Calculated properties

bare Si(100), with buckled dimers (p(2×2)), surface Si atom (bonded to 3 Si, and to Ga of the adsorbate; 0.2 Å below the adsorbate-free surface's top heavy atom) beside reacted GaEt3 (split into C4H10Ga (on Si) and C2H5 (on Si)), coverage 0.85 per nm² by PBEsol ΔSCF on r2SCAN+rVV10 geometries (remark: its lab check passed, but had no case like this; other products may be lower) → Si 2p3/2 binding energy (referenced to the vacuum level of the adsorbate-free surface, calibrated to one measured line) 104.06 eV, Si 2p3/2 CLS relative to the substrate component -0.28 eV
amorphous SiO2 with 4.1 OH per nm², Si atom (in a molecule with no bond to the surface; bonded to 2 H and 2 N) of intact adsorbed SiH2(NHtBu)2, coverage 0.69 per nm² by r2SCAN ΔSCF on r2SCAN+rVV10 geometries (remark: its lab check passed, but had no case like this; one small patch, and a learned potential made the glass; the surface is metastable, as it has a lower form) → Si 2p3/2 binding energy (referenced to the vacuum level of the adsorbate-free surface, calibrated to one measured line) 106.42 eV, Si 2p3/2 CLS relative to the substrate component -2.44 eV, Si 2p3/2 CLS in the initial-state approximation, relative to the substrate peak -2.05 eV, ΔBE_final(Si 2p3/2) vs. substrate peak -0.39 eV
NH2- and NH-covered beta-phase Si3N4(0001) (6.0 and 6.0 per nm², respectively), Si atom (in C4H11NSi; bonded to 2 H and N, and to N of the surface) of the adsorbed product of the step N-SiH2(NEt2)* + H → N-SiH2(NEtCHMe)* + H2 (earlier: SiH2(NEt2)2 binds at N-H and loses NEt2 as HNEt2), coverage = 0.67/nm2 by HSE06 ΔSCF on r2SCAN+rVV10 geometries (remark: its lab check passed, but had no case like this; the product may have lower forms) → Si 2p3/2 binding energy (referenced to the vacuum level of the adsorbate-free surface, calibrated to one measured line) 105.18 eV, Si 2p3/2 CLS relative to the substrate component 0.50 eV
bare NiSi (010) substrate (Pnma axes, b < a, c), surface Si atom (bonded to 4 Ni and Si, and to O of the adsorbate; level with the adsorbate-free surface's top heavy atom) beside intact adsorbed H2O, coverage = 0.89/nm2 by r2SCAN ΔSCF on r2SCAN+rVV10 geometries (remark: its lab check passed, but had no case like this; the thin slab distorts; the surface is metastable, as it has a lower form) → Si 2p3/2 binding energy (referenced to the Fermi level, calibrated to one measured line) 100.06 eV, Si 2p3/2 CLS relative to the substrate component 0.50 eV, Si 2p3/2 CLS in the initial-state approximation, relative to the substrate peak 0.40 eV, ΔBE_final(Si 2p3/2) vs. substrate peak 0.10 eV